Calculated properties

optB86b-vdW on r2SCAN geometries gives W diffusion by exchange with a vacancy in RuAl (ruthenium aluminide) (Pm-3m, no. 221) (solute W substituted for Ru plus an Ru vacancy as the starting pair, whose minimum-energy configuration has W on the Al site, rich conditions bounded by the pure elements or by vacancies forming spontaneously, ignoring competing phases) (remark: the same calculation in r2SCAN missed its lab check; an upper bound; diffusion in real samples may be far faster) a diffusion activation energy at the equilibrium vacancy concentration under Ru-rich conditions of 3.61 eV and a diffusion activation energy at the equilibrium vacancy concentration under Al-rich conditions of 2.35 eV.
LAK on r2SCAN geometries predicts that cubic BN (F-43m) with O on 6.25% of the N sites (5.3×10²¹ cm⁻³) (periodic array of neutral dopants, at the undoped r2SCAN lattice, no spin-orbit coupling) (remark: the same calculation in HSE06 missed its lab check) has a calculated doping-induced band gap change between the host-like band edges of 0.004 eV.
HSE06-D3(BJ)//r2SCAN+rVV10 gives the etch step *Ta + *OH + HCl(g) + H2O(g) → *Ta-Cl + H2O(g) + H2O(g) (HCl turning OH into H2O, with H2O as the proton's relay) on amorphous Ta₂O₅ with a surface OH concentration of 4.7 × 10¹⁴ cm⁻² (r(Ta–O) 1.90, 1.90, 1.90, 2.04, 2.09 and 2.10 Å in the initial state, 1.27 nm² cell) (remark: one patch of a glass that a learned potential made; the surface is metastable, as it has a lower form) a calculated initial thin-slab band gap including surface states of 4.80 eV, a highest occupied level of the slab relative to the vacuum level before reaction of -7.42 eV, a vacuum-aligned LUMO level of the starting slab of -2.62 eV, a calculated thin-slab band gap including surface states after the reaction step and removal of any gaseous product of 4.17 eV, a highest occupied energy level of the slab relative to vacuum after the reaction step and removal of any gaseous product of -7.38 eV and a lowest unoccupied eigenvalue of the reacted slab, referenced to the vacuum level, with no gas-phase products present of -3.21 eV.
DD-RSH-CAM predicts that a W atom occupying an Al lattice site in rhombohedral perovskite lanthanum aluminate has a 0–0 transition energy for hole capture starting from charge state +2 of 3.54 eV, a relaxation energy for hole capture in charge state +2 of 1.13 eV, a mean phonon energy E_ph for capture of a hole by the +2 charge state of 90 meV, a lower bound to the Huang-Rhys S factor for hole capture at a centre in charge state +2 of 12.6, a classical nonradiative hole-trapping barrier (defect charge +2 before capture) of 1.29 eV and an emission maximum assuming radiative hole capture by a center of charge +2 of 2.41 eV.
ωB97M-V//ωB97X-D3(BJ) gives gaseous Ge(hmds)(OH) (name: (bis(trimethylsilyl)amido)(hydroxo)germanium) (remark: not checked against measurements) a vertical ionisation energy (VIE) of 8.82 eV, an adiabatic ionisation energy of 8.07 eV, an adiabatic electron affinity (AEA) of 0.44 eV and a negative-ion vertical detachment energy of 1.02 eV.
harmonic transition-state theory on RPBE//rev-vdW-DF2 gives the reaction Rh(CH2CHCHCH2)(Cp)* → Rh(CH2CHCHCH)(Cp)* + H* on Rh(111) precovered with 1.9 (Cp) per nm² (surface cell area 1.57 nm²) (remark: an adsorbate's ring lies on the surface, and has nearly left its metal; an adsorbed state may be short-lived; may be too fast, as any rise to the separated fragments isn't counted; the reactant is unbound in this method, so this means little) a log10(k_f/s⁻¹) at 200 °C of 6.1, a log10(k_f/s⁻¹) at 300 °C of 7.3 and a log10(k_f/s⁻¹) at 400 °C of 8.2.
r²SCAN gives the asymmetric Σ17 (1 -5 5)/(-7 -1 1) boundary between fluorite CoSi₂ grains misoriented by 61.9° with oxygen in interstitial boundary sites (number 41 of 77 candidate sites, most stable first, ranked by a machine-learned force field, solute areal density 0.99 nm⁻²) (remark: not checked against measurements; may depend on the cell's size) a segregation energy E_seg referenced to the lowest-energy site in bulk CoSi₂ (negative = favorable) of 0.22 eV.
harmonic transition-state theory on optB88-vdW//rev-vdW-DF2 predicts that the reaction MoCp2Cl2* + Zn* → MoCp2Cl* + ZnCl* on Mo(110) (remark: the same calculation in rev-vdW-DF2 missed its lab check on barriers; an adsorbate's ring lies on the surface, and has nearly left its metal; the barrier may be far too high, as the path may not begin at the reactant's lowest pose; DFT didn't follow the whole path) has a log10(k_rev/s⁻¹) at 300 °C, per site at unit coverages of -23.7.
RPBE//rev-vdW-DF2 predicts that Al(CH₃CH(CH₂)CH₃)3Cl → Al(CH₃CH(CH₂)CH₃)3 + Cl (all species adsorbed, NiAl(100), Al termination) (remark: no saddle was found on the path) has an energy of the highest point on the proposed path relative to the adsorbed reactant of 0.21 eV.
CCSD(T)//ωB97X-D3(BJ) predicts that the gas-phase dissociative ionization e⁻ + YCl3(NHMe2) → YCl2(NHMe2) + Cl⁺ + 2 e⁻ (remark: not checked against measurements) has a thermochemical reaction threshold ΔE(0 K) of 18.64 eV.
rev-vdW-DF2 predicts that NiCp(NO) adsorbed on Ni-terminated δ-Ni2Si(100) (axes b < a < c) precovered with 3.8 Cl per nm² (1.05 nm² cell) (remark: the layer rearranges into a higher form than its reference, and a lower one may exist; an adsorbate's ring lies on the surface, and has nearly left its metal) has a net Bader charge of the adsorbate of -0.38 e, a change in surface work function after adsorption of -0.79 eV and a largest harmonic frequency of the adsorbed species of 3118 1/cm.
HSE predicts that a pair made of a C atom occupying an O lattice site and a Hf atom occupying a Zr lattice site in monoclinic zirconia (P2₁/c, no. 14) (charge +1, spin 1/2, on the O site with 3 Zr at a mean 2.09 Å, about C1 symmetry, nucleus: O with 3 Zr at 2.13 to 2.29 Å and 1 Hf at 2.14 Å, 2.68 Å from the atom with the most spin) has a principal component of A(¹⁷O) with the smallest absolute value of -4.23 MHz, a ¹⁷O principal hyperfine coupling constant (middle by magnitude) of -4.39 MHz, a ¹⁷O HFC principal value A_ii (greatest in magnitude) of -10.3 MHz and a core-polarisation term of the isotropic ¹⁷O HFCC of 1.34 MHz.